{"formula": "PdTiZr2Te8", "case": "V_Te⁰ (site 6 of 8) in a sheet, 36-atom supercell", "xc": "DFT-r2SCAN", "work function [eV]": 4.76}
{"formula": "Pb2AlZr5(101) surface", "sg": "I4/mcm", "case": "7.4 Å thin film", "xc": "DFT-r2SCAN", "work function [eV]": 3.53}
{"formula": "Ga2FeY8", "sg": "C2/m", "xc": "DFT-HSE06", "density of states within about 0.4 eV of the Fermi level [states/eV per atom]": 0.640}
{"formula": "ordered BaSe0.25Te0.75", "sg": "Cmmm", "case": "V_Te⁰ (site 2 of 2), relative to the pure elements, supercell of 32 atoms", "xc": "MACE-MPA-0 (machine-learned potential)", "formation energy [eV]": 3.62}
{"formula": "TiV3Mo4Pd4", "sg": "I4mm", "xc": "DFT-r2SCAN", "density of states within about 0.4 eV of the Fermi level [states/eV per atom]": 0.754, "energy of mixing from VMoPd and TiMoPd in the P4/nmm structure [meV/atom]": -6.202}
{"formula": "RhKSe2", "sg": "R3m", "case": "Mn_Rh, 25% Mn-doped", "xc": "PBEsol+SOC", "net spin moment of the cell [μB]": 4, "largest spin moment on one atom [μB]": 3.789, "largest orbital moment on one atom, in size [μB]": 0.016}
{"formula": "YCuO3", "sg": "Pbcm", "case": "(010) surface, 12.1 Å film", "xc": "SCAN+rVV10", "theoretical smallest direct gap [eV]": 1.162}
{"formula": "PtIrW2(110) surface", "sg": "P4/mmm", "case": "9.6 Å thin film", "xc": "PET-OMat-S (machine-learned potential)", "surface energy [J/m2]": 3.00}